Simulation summary

* tetragonal (P42/nmc) HfO2 with Eu on 6.25% of the cation sites and compensating vacancies on 1.56% of the O sites, stress-free, one quasi-random Hf30Eu2O63 cell: HSE06 on r2SCAN+rVV10 geometries (remark: the same calculation in r2SCAN+rVV10 missed its lab check; the tetragonal cell is distorted, and is tetragonal only on average) energy referenced to the polar Pca21 structure 27.2 meV per formula unit
* GeH4 adsorbed on chlorinated rutile TiO2(110), with 2.6 terminal Cl and 2.6 bridging Cl per nm², coverage 0.87 per nm², intact: r2SCAN+rVV10 (remark: at best metastable, as a reacted form is lower in r2SCAN+rVV10) adsorbate net charge from Bader analysis 0.07 e, vacuum-level change caused by the adsorbate -0.34 eV
* atomic I adsorbed on Al/Cu-terminated θ-CuAl2(101): RPBE//rev-vdW-DF2 (remark: the same calculation in rev-vdW-DF2 missed its lab check on binding energies) adsorption free energy in the harmonic approximation at 200 °C and 10 Pa -1.41 eV, adsorption free energy in the harmonic approximation at 300 °C and 10 Pa -1.21 eV, adsorption free energy in the harmonic approximation at 400 °C and 10 Pa -1.01 eV
* GaMe3 adsorbed on InP(100)-(2×2), ending in P dimers with one H each, coverage 0.72 per nm², reacted: split into GaC2H6 (on P) and CH3 (on P), 1 Ga-C bond opened: RPBE-D3//r2SCAN+rVV10 (remark: not checked against measurements; other products may be lower) E_ads for reactive adsorption from the gas phase (negative if exothermic) -1.78 eV
* amorphous In-Ga-Zn-O (In:Ga:Zn = 1:1:4), In atom (bonded to 4 O; 3.63 Å from the defect) at an O vacancy (charge +2; the missing O was bonded to 1 In, 1 Ga and 2 Zn; nearest metals Zn at 2.6 Å, In at 2.6 Å, Ga at 2.7 Å, Zn at 2.8 Å and Ga at 3.2 Å): LAK on r2SCAN geometries (remark: such values missed their lab check, which had only other elements; a learned potential made the glass) nuclear quadrupole interaction constant C_Q(¹¹⁵In) 232 MHz
* amorphous In-Ga-Zn-O (In:Ga:Zn = 3:2:1), In atom (bonded to 6 O at 2.06 to 2.32 Å), defect-free, melt-quenched sample 7: HSE06 on r2SCAN geometries (remark: such values missed their lab check, which had only other elements; a learned potential made the glass) nuclear quadrupole interaction constant C_Q(¹¹⁵In) 236 MHz
* ZrO₂(001) (monoclinic, hydroxylated, bridging OH at 7.5 nm⁻²), surface Zr atom (bonded to 6 O, and to O of the adsorbate; 1.1 Å below the adsorbate-free surface's top heavy atom) beside reacted acetylacetone (enol) (split into C5H7O2 (on Zr) and H (on O)), θ = 0.93 nm⁻²: r2SCAN ΔSCF on r2SCAN+rVV10 geometries (remark: its lab check passed, but had no case like this; its calibration, in a metal, may not carry over; other products may be lower; less sure for a transition metal in a compound) Zr 3d5/2 binding energy (referenced to the vacuum level of the adsorbate-free surface, calibrated to one measured line) 186.92 eV
* ZnS (wurtzite), Ca content 41.7% of cation sites, unstressed, disorder represented by a single Zn₂₈Ca₂₀S₄₈ quasirandom cell: r2SCAN+rVV10 (remark: not checked against measurements) lattice parameter a 4.163 angstrom, cell length c 6.121 angstrom
* W at the Σ17 (410)[001] symmetric tilt grain boundary in fcc Cu, substitutional solute on the Cu site, 3.79 atoms nm⁻²: LAK + Landauer transport (remark: the same calculation in r2SCAN missed its lab check on pure metals' clean boundaries; may not be converged) segregation-induced change in GB specific resistance 0.65 fΩ m², specific resistance (resistance × area) 0.783 fΩ m², average probability of electron reflection 47.0 %, Landauer conductance per unit cross-sectional area 0.6000 ×10¹⁵ S/m²
* amorphous LaAlO3, reaction Al-O + NH3 → Al-NH2 + H-O of one molecule with one Al-O bond, at one 1.76 Å bond picked as typical, with the attacked Al bonded to 4 O, and the leaving O to 2 Al and 1 La at angles of 120° and 134° to the bond: transition-state theory on r2SCAN+rVV10 (remark: not checked against measurements; a learned potential made the glass; other bonds change too; the search is unsure in glasses with a metal; the attacked bond doesn't fully break; no tunnelling or back reaction) log₁₀ k (k in s⁻¹, from the reactant complex, 400 °C) 12.7, log₁₀ k_eff (effective rate per bond in s⁻¹, equilibrium with 1 bar gas, 400 °C) -10.0, log₁₀ k (k in s⁻¹, from the reactant complex, 900 °C) 13.0, log₁₀ k_eff (effective rate per bond in s⁻¹, equilibrium with 1 bar gas, 900 °C) -3.7
* cuprite Cu₂O, Na replacing Cu complexed with Mg replacing Cu, most stable geometry for each charge state: DD-r2SCAN (remark: not checked against measurements) lowest principal value of the elastic dipole tensor for q = +1, EF = E_VBM (positive = expansive) -12.8 eV, intermediate principal value of the force dipole tensor (elastic dipole, positive for dilation of the crystal) in the +1 charge state, EF at the valence band top -10.6 eV, largest principal value of the elastic dipole tensor in charge state +1 with the Fermi level at the VBM (positive for lattice expansion) -8.1 eV
* a-InGaO (In:Ga = 2:1), O atom (bonded to 3 In and 1 Ga at 1.99 to 2.25 Å), defect-free, melt-quenched sample 4: DFT (r2SCAN) (remark: such values missed their lab check; a learned potential made the glass) ¹⁷O C_Q 2.52 MHz, asymmetry parameter η of the electric field gradient tensor 0.67
* NiSi [Pnma], suspended (100)-oriented film, 1.28 nm in thickness,, 20 atomic layers thick, terminated on each side by Si 0.87 Å above the next Ni plane before relaxation, ordered top-side F adsorption at 5.4×10¹⁴ atoms/cm²: RPBE on rescaled r2SCAN geometries DOS(EF) normalised by the number of atoms in the conductor 0.495 states/(eV atom)
* CH₂CH₂I adsorbed on CO-precovered Mo(110) with 10.7 CO per nm², periodic surface cell of 1.12 square nanometres: rev-vdW-DF2 (remark: this method missed its lab check on clean surfaces; an adsorbed state may be short-lived) shift in adsorption energy vs. the clean surface (positive if weaker) 1.26 eV
* 4H-SiC, C vacancy complexed with B replacing Si, 4H polytype, charge 0, Cs symmetry, local vibrational mode: the highest of 2, mostly of atoms other than the defect's B, in a phonon gap: RPBE at r2SCAN's lattice (remark: its lab check passed, but had no case like this) ν_harm 707 cm-1
* layered hexagonal (held flat) AlN with Sr on 12.5% of the cation sites and Ti on 12.5% of the cation sites, stress-free, one quasi-random Al36Sr6Ti6N48 cell: DFT (LDA) (remark: not checked against measurements) lattice parameter a 3.459 angstrom, cell length c 4.182 angstrom
* wurtzite ZnO, Si replacing Zn complexed with Cu replacing Zn, most stable geometry for each charge state: hybrid DFT (HSE06) (remark: a doubtful electronic state; not checked against measurements) (+2/+1) level relative to the valence band maximum 1.85 eV, shift per unit pressure of the (+2/+1) defect level measured from the valence band edge, ET − EV -6 meV/GPa, d(EC − ET)/dp, +2/+1 level 22 meV/GPa
* a-InZnO (In:Zn = 5:1), O atom (bonded to 3 In and 1 Zn at 2.11 to 2.23 Å), defect-free, melt-quenched sample 6: HSE06 on r2SCAN geometries (remark: such values missed their lab check; a learned potential made the glass) ¹⁷O C_Q 3.18 MHz
* β-Si3N4 [P63/m], Hf on Si's site next to O on N's site, charge -3, on the N site with 3 Si at 1.73 to 1.74 Å: DFT (r2SCAN) average Bader charge of 2 Si atoms 2.2 Å from the defect center 1.83 e, Bader partial charge q on one silicon atom lying 2.4 Å from the defect center 3.08 e, average Bader charge of 2 N atoms 2.5 Å from the defect center -2.18 e, average Bader charge of 2 N atoms 2.8 Å from the defect center -2.31 e, Bader partial charge q on one nitrogen atom lying 3.0 Å from the defect center -2.21 e, Bader partial charge q on one nitrogen atom lying 3.2 Å from the defect center -2.30 e
* O at an interstitial site near the interface between the MoS₂ monolayer and its amorphous Al₂O₃ overlayer, d = 2.1 Å from interface 1 (a-Al₂O₃ side), Al_1O_1 neighbour shell at q = +2, Al_2H_1 at q = -2: HSE06+D3(BJ) (remark: one site in one model; the glass itself may hold the carrier; includes a wider rearrangement of the stack; not converged with the cell's size; an unsure charge correction; this method missed its lab check) +2/0 transition energy above the valence-band top of single-layer MoS₂ 0.49 eV, (+2/0) CTL below the CBM of monolayer MoS₂ 1.63 eV, Et − Ev (+2/0), a-Al₂O₃ 1.12 eV, Ec − E(+2/0), amorphous Al₂O₃ 4.31 eV
* gaseous Ni(OH)(dmamp)⁺, doublet, cation of: (1-dimethylamino-2-methyl-2-propoxo)(hydroxo)nickel: ωB97X-D3(BJ) length of the shortest bond between central Ni and ligand O 1.689 angstrom, longest Ni(center)–O(ligand) distance 1.696 angstrom, Ni–N distance 1.875 angstrom, smallest N–Ni–O valence angle 90 degrees, largest N–Ni–O bond angle 107 degrees, O–Ni–O angle 163 degrees
* Nb₄N₃ [I4/mmm], vacancy-assisted Li migration, substitutional on the Nb site, paired with V_Nb: optB86b-vdW on r2SCAN geometries (remark: the same calculation in r2SCAN missed its lab check) activation energy of diffusion at a fixed vacancy concentration 3.40 eV
* alpha-GaN, Li replacing Ga complexed with B replacing Ga, charge -1, C1 symmetry, local vibrational mode: the 5th highest of 9, in a phonon gap: DFT (r2SCAN) (remark: its lab check passed, but had no case like this) change in harmonic wavenumber when the defect's boron-11 atom is replaced by boron-10 4.2 cm-1
* hydroxylated rutile-SnO₂(110) carrying 4.7 terminal OH nm⁻² and 4.7 bridging OH nm⁻², reaction OH* + AcOH → OAc* + H2O (surface group's replacement), 1.29 nm² simulation cell: ωB97M-V//r2SCAN+rVV10 (remark: not checked against measurements; sensitive to the slab's thickness) E_ads of the unreacted molecule (negative = bound) -0.71 eV, E(separated products) − E(separated reactants) -0.28 eV, energy of reaction from isolated reactants to adsorbed products, before any product desorbs -0.44 eV, desorption energy E_des (gaseous product) 0.16 eV